With MACE-MPA-0 (machine-learned potential), we obtain for a (100)-oriented surface of Ba1 Ge1 Ir1 (P4/nmm) (film thickness 4.2 Å) a surface energy per unit area of 0.67 J/m².
Calculations on ordered Ge0.375Sn0.625 (I-42m) with OFR2 yield a density of states N(E) averaged over approximately EF ± 0.4 eV of 0.068 states/eV per atom.
Calculations on a (100)-oriented surface of Pd2 Y3 (P4/mbm) (film thickness 7.7 Å) with HSE06 yield a vacuum work function of 3.10 eV.
Calculations on the (11-20) surface of V3CoNi2Si3 (P3m1) (3.7 Å film) with r²SCAN+rVV10 (remark: doubtful: the run may have ended in a false, metastable or unconverged electronic or spin state) yield a vacuum work function of 4.56 eV.
Calculations on a (110)-oriented surface of Bi1 Ga1 Pt2 Zr2 (I-42d) (film thickness 8.9 Å) with HSEsol+SOC (remark: doubtful: the gap is so narrow that the bands may be crossed or inverted) yield a computed band-gap energy of 0.12 eV.
With TASK, we obtain for Ga substituting for Ge in EuHgGeSe4 (Ama2) (1 in 4) a total spin moment ms of the cell of 27 μ_B and a largest single-site spin moment (m_max) of 6.427 μ_B.
With PBEsol, we obtain for a (100)-oriented surface of As2 O8 Si1 Sr1 (C2/m) (film thickness 11.8 Å) a surface energy per unit area of 1.86 J/m².
With r2SCAN, we obtain for a (100)-oriented surface of Ga4 La1 Ti2 (I4/mmm) (film thickness 6.8 Å) a density of states N(E) averaged over approximately EF ± 0.2 eV of 1.074 states/eV per atom.
Calculations on O replacing N in As4 Ga7 N3 (R3) (substituted fraction x = 1/6) with mBEEF (remark: doubtful: it includes the strain energy of another functional's geometry) yield an energy of substitution of -1.39 eV.
Calculations on Zn replacing In (site 2 of 6) in In6 S1 Se5 (P3m1) (substituted fraction x = 1/18) with DD-RSH-CAM (remark: doubtful) yield a total spin moment ms of the cell of 1 μ_B.
With HSE06, we obtain for B3 Ca4 O10 Sm1 (Cm) a computed energy gap between occupied and unoccupied states of 4.552 eV and a largest single-site spin moment (m_max) of 4.906 μ_B.
Calculations on a (10-10)-oriented surface of As1 Mg1 Ru1 (P-62m) (film thickness 11.6 Å) with PET-MAD-S 1.6 (machine-learned potential) yield a surface energy per unit area of 1.48 J/m².
With HSEsol, we obtain for a (110) film of Cu4 Ru1 Y5 (t ≈ 7 Å, outermost Cu atoms replaced with Au) a computed band-gap energy of 0.00 eV.
Calculations on a neutral Zr vacancy in ZrPd2Sb (P63/mmc) (32-atom cell) with HSE06 yield a density of states N(E) averaged over approximately EF ± 0.4 eV of 0.464 states/eV per atom.
With LDA, we obtain for a neutral vacant Ni site (next to 7 Fe, 4 Ni and 1 Si) in Fe5 Ni6 Si1 (C2/m) (vs. pure elements, 24 atoms/cell) (remark: doubtful: it includes the strain energy of another functional's geometry) an energy of formation of 2.23 eV.
With PBEsol, we obtain for C2 P1 Sn1 Ti4 (P-6m2) a bulk modulus B of 169 GPa.
With WC, we obtain for a (100)-oriented surface of Al1 Ca2 F8 (C2/m) (film thickness 4.4 Å) a computed band-gap energy of 0.00 eV.
With r²SCAN+D3(BJ), we obtain for Cl4 Li1 Tl1 (C2/m) a formation energy of -1.33 eV atom⁻¹.
With r2SCAN, we obtain for a (11-20)-oriented surface of Al1 Mo2 N4 W1 (P3m1) (film thickness 5.9 Å) a mean nearest-neighbour (NN) spacing of 1.925 Å, a slab thickness d between the centres of the outermost atoms of 4.935 Å and a smallest interatomic separation of 1.813 Å.
With N12, we obtain for the (11-20) surface of Mg2CoSn (P63/mmc) (8.8 Å film) a vacuum work function of 3.88 eV.
Calculations on Rb3TiCl6 (R-3) with AK13 yield a magnetic moment of 0.10 μB/atom.
With HSE06, we obtain for Pb replacing Ge in Ge1 Ti2 (I4/mmm) (substituted fraction x = 1/10) a density of states N(E) averaged over approximately EF ± 0.4 eV of 0.728 states/eV per atom.
Calculations on Hf3TaS2Te5Se (Pm) with HSE06+D3(BJ) yield a density of states N(E) averaged over approximately EF ± 0.4 eV of 0.289 states/eV per atom.
Calculations on Co replacing Cu in Cu2 Pd3 W1 (P4/mmm) (substituted fraction x = 1/8) with PBEsol yield an energy of substitution of 0.68 eV.
With r2SCAN, we obtain for a (010)-oriented surface of In2 Mn1 S6 Zr2 (C2/m) (film thickness 10.9 Å) (remark: not the ground state) an electron affinity of 4.44 eV.
With PBEsol+SOC, we obtain for Li replacing Pd in L12 TiPd3 (substituted fraction x = 1/24) a density of states N(E) averaged over approximately EF ± 0.4 eV of 0.970 states/eV per atom.
Calculations on a (0001) film of Bi3 Mn2 (t ≈ 9 Å, outermost Mn atoms replaced with Re) with AM05 yield a density of states N(E) averaged over approximately EF ± 0.2 eV of 0.776 states/eV per atom, a spin polarization near EF of -17.04 % and a largest single-site spin moment (m_max) of 3.224 μ_B.
Calculations on a (101)-oriented surface of ordered Sn0.2Ge0.8 (I41/a) (H-terminated 9.9 Å slab) with LDA (remark: doubtful: it includes the strain energy of another functional's geometry) yield a surface formation energy with respect to the bulk and H2 molecules of 0.225 J/m².
With optPBE-vdW, we obtain for a (110) film of Al3 Au1 Ru2 (thickness ≈ 11 Å, indices referred to the ordered cell, In substituted for the outermost Al) a vacuum work function of 4.44 eV.
With PBEsol, we obtain for Bi1 K2 Rb1 (P-6m2) (remark: without LO-TO splitting) a top zone-centre optical mode of 119 1/cm.
With r2SCAN, we obtain for the (110) surface of VSnO4 (I41md) (4.6 Å film) a mean nearest-neighbour (NN) spacing of 1.825 Å, a slab thickness d between the centres of the outermost atoms of 4.266 Å and a smallest interatomic separation of 1.729 Å.
Calculations on La1 Nb1 O1 P1 (P4/nmm) with HSE06 yield a density of states N(E) averaged over approximately EF ± 0.4 eV of 0.309 states/eV per atom.